At the PBEsol level, hexagonal La2O3 in P-3m1 shows an energy relative to the Ia-3 structure of -3.08 meV/atom.